DFT results

compound  symmetry  system  functional  calculated direct band gap [eV]
HgZn2Te3  P3m1  +1.2% shear strain between [1-100] and [11-20]  r2SCAN  0.631
Ga2AlAs3  P3m1  on the lattice of Ga2AlP3  r2SCAN0  3.441